{"compound": "hexagonal La2O3", "space_group": "P-3m1", "system": "Ge-F pair (Ge_La–F_O), charge -1, spin 1/2, on the O site with 4 La at a mean 2.39 Å, about C1 symmetry, nucleus: La with 7 O at 2.35 to 2.81 Å, 3.9 Å from the atom with the most spin", "method": "DD-PBE0 on HSE06 geometries", "remark": "this charge is never the stable one", "net spin on the atom (in its Voronoi cell) [electrons]": 0.005}
{"compound": "cubic diamond (C)", "system": "C-S pair (C_i–S_C), charge +1, spin 1/2, about C1 symmetry, nucleus: C with 4 C at 1.47 to 1.60 Å, 2.16 Å from the atom with the most spin", "method": "r²SCAN on HSE06 geometries", "net spin on the atom (in its Voronoi cell) [electrons]": 0.044}
{"compound": "HfSiO4", "space_group": "I41/amd", "system": "P on Si's site next to a vacancy of Si, charge 0, spin 1/2, about C1 symmetry, nucleus: Hf with 8 O at 1.94 to 2.39 Å, 4.29 Å from the atom with the most spin", "method": "DD-PBE0 on HSE06 geometries", "net spin on the atom (in its Voronoi cell) [electrons]": 0.002}
{"compound": "m-HfO2", "system": "Ta-Lu pair (Ta_Hf–Lu_Hf), charge +1, spin 1/2, about C1 symmetry, nucleus: O with 3 Hf at 2.06 to 2.16 Å, 2.65 Å from the atom with the most spin", "method": "r²SCAN on HSE06 geometries", "net spin on the atom (in its Voronoi cell) [electrons]": 0.090}
{"compound": "zinc blende GaAs", "space_group": "F-43m", "system": "Be-As pair (Be_Ga–As_Ga), charge 0, spin 1/2, about Cs symmetry, nucleus: Ga with 4 As at 2.45 to 2.46 Å, 10.14 Å from the atom with the most spin", "method": "PBEsol on HSE06 geometries", "net spin on the atom (in its Voronoi cell) [electrons]": 0.011}
{"compound": "bixbyite In2O3", "system": "Zn-N pair (Zn_In–N_O), charge -1, spin 1/2, on the In site with 6 O at a mean 2.19 Å, about C1 symmetry, nucleus: Zn with 5 O at 2.01 to 2.22 Å, part of the defect, 2.63 Å from the atom with the most spin", "method": "DD-PBE0 on HSE06 geometries", "net spin on the atom (in its Voronoi cell) [electrons]": 0.016}
{"compound": "4H-SiC", "space_group": "P63mc", "system": "P-Cl pair (P_Si–Cl_C), 4H polytype, charge +1, spin 1/2, on the hexagonal site of C and the hexagonal site of Si, about Cs symmetry, nucleus: P with 3 C at 1.81 Å and 3 Si at 2.47 Å, part of the defect, 4.25 Å from the atom with the most spin", "method": "HSE06", "net spin on the atom (in its Voronoi cell) [electrons]": 0.000}
{"compound": "c-Si", "system": "Se-In pair (Se_Si–In_Si), charge 0, spin 1/2, about C3v symmetry, nucleus: Si with 3 Si at 2.34 Å and 1 Se at 2.48 Å, with the most spin, mean of 3 alike", "method": "PBEsol on HSE06 geometries", "remark": "probably depends on the cell's size", "net spin on the atom (in its Voronoi cell) [electrons]": 0.095}
{"compound": "anatase (TiO2)", "system": "substitutional Ni impurity at the Ti site, charge -2, spin 1, about D2d symmetry, nucleus: Ti with 6 O at 1.83 to 2.00 Å, 3.74 Å from the atom with the most spin, mean of 4 alike", "method": "PBEsol on HSE06 geometries", "net spin on the atom (in its Voronoi cell) [electrons]": 0.023}
{"compound": "zinc blende SiGe", "system": "vacancy-Sn pair (Va_Si–Sn_Ge), an ordered alloy, charge +1, spin 1/2, about Cs symmetry, nucleus: Si with 3 Ge at 2.39 to 2.44 Å and 1 Sn at 2.68 Å, 5.86 Å from the atom with the most spin", "method": "r²SCAN on HSE06 geometries", "remark": "sensitive to the k-mesh", "net spin on the atom (in its Voronoi cell) [electrons]": 0.070}
{"compound": "monoclinic ZrO2", "space_group": "P21/c", "system": "Cl on O's site next to a vacancy of O, charge 0, spin 1/2, on the O site with 3 Zr at a mean 2.09 Å and the O site with 3 Zr at a mean 2.09 Å, about C1 symmetry, nucleus: Zr with 7 O at 2.07 to 2.27 Å, 3.09 Å from the atom with the most spin", "method": "DD-PBE0 on HSE06 geometries", "net spin on the atom (in its Voronoi cell) [electrons]": 0.180}
{"compound": "rutile SnO2", "space_group": "P42/mnm", "system": "Cd on Sn's site, charge +1, spin 3/2, about C1 symmetry, nucleus: Sn with 6 O at 2.05 to 2.07 Å, 3.77 Å from the atom with the most spin, mean of 2 alike", "method": "PBEsol on HSE06 geometries", "remark": "another electronic state than HSE06's", "net spin on the atom (in its Voronoi cell) [electrons]": 0.000}